DFT (LDA) run on Pt₂Si₃Ge in Pm (remark: doubtful: it includes the strain energy of another functional's geometry) finished: PtGe₂–PtSi₂ mixing energy (Pnnm endmembers as reference) = -0.496 meV per atom